Task: estimate the hybrid DFT (HSE06) result for Ca on Al's site next to Zr on Al's site in alpha-Al2O3 (R-3c) (charge +2, spin 1, about C1 symmetry, nucleus: O with 4 Al at 1.87 to 2.19 Å and 1 O at 2.14 Å, with the most spin, mean of 2 alike).
Answer: PAW-sphere p spin population of the atom 0.422 electrons

Q: What does hybrid DFT (HSE06) give for the lanthanum-zirconium pair (La<sub>Hf</sub>–Zr<sub>Hf</sub>) in o-HfO<sub>2</sub> (Pca2<sub>1</sub>, #29) (charge 0, spin 1/2, about C1 symmetry, nucleus: O with 1 O at 2.08 Å and 4 Hf at 2.19 to 2.32 Å, 2.08 Å from the atom with the most spin) (remark: a lower, rearranged state exists; the electron may be partly the host's own)?
A: The PAW-sphere p spin population of the atom is 0.339 electrons.